| Crystal | System | Method | Remark | Shortest Sn–N interatomic distance involving the solute [Å] | Shortest Sn–Co interatomic distance involving the solute [Å] | Shortest Sn–Si interatomic distance involving the solute [Å] | Bader charge of solute Sn [e] | Voronoi cell volume of the Sn solute [Å³] |
|---|---|---|---|---|---|---|---|---|
| Sn replacing Si at the coincidence-lattice interface between Si-terminated CoSi2(111) and β-Si3N4(0001) | preferred site, area per solute 0.49 nm², surface cell ratio 4:1, relative rotation 0°, residual Si3N4 strain -1.2% / -1.2% | r2SCAN | an idealized interface, with no sites tried inside the Si3N4 | 2.04 | 2.41 | 2.61 | 0.91 | 15.8 |